DFT results

When Co4Ni in P21/m is calculated with DFT (r2SCAN), the crystallographic density Dx is 9.22 g/cm^3, the energy above the convex hull of competing phases is 16 meV/atom, the cohesive energy per atom is 4.71 eV atom⁻¹ and the N(EF) is 0.72 per eV per atom.

We ran DFT (r2SCAN) on SrMo2O5 in R-3m and found that its net magnetic moment μ is 0.00 μ_B/atom.

When SrSnSb2 in C2/m (no spin) is calculated with DFT (r2SCAN), the calculated E_gap is 0.00 eV.

When InIr2O6 in P2_1/m is calculated with DFT (r2SCAN), the crystallographic density Dx is 9.56 g/cm^3, the energy above the convex hull of competing phases is 88 meV/atom and the cohesive energy per atom is 4.80 eV atom⁻¹.

We ran hybrid DFT (HSE06) on MgMo3Co4Ge4 in I-42m and found that its calculated smallest direct gap is 1.11 eV.

When Na2Mn2GaTe5 in C2 is calculated with DFT (r2SCAN), the V/N is 32.2 Å³ per atom.

When TaNb4Fe4Si4 in I4/m is calculated with DFT (r2SCAN), the bulk modulus B is 195 GPa.

We ran r2SCAN+U on MgTi3O4 in Fm-3m and found that its V/N is 12.9 Å³ per atom.

We ran PBEsol+DMFT at 600 K with a fixed double counting on Mn2Al2Sn3Si2 in Immm (double counting: fixed, bands: pbesol, kelvin: 600) and found that its magnetic-ion contribution to the states at the poorer edge of the DMFT gap (0 if there is no gap or a wide band sets it) is 0.00 %.

We ran DFT (r2SCAN) on YCu3O3 in R-3c and found that its crystallographic density Dx is 6.01 g/cm^3, its energy above the convex hull of competing phases is 112 meV/atom and its cohesive energy per atom is 5.08 eV atom⁻¹.

When Nb4Ga2C in Fd-3m is calculated with DFT (r2SCAN), the net magnetic moment μ is 0.00 μ_B/atom.

We ran hybrid DFT (HSE06) on Cu2MgO4 in Fd-3m and found that its calculated smallest direct gap is 2.47 eV.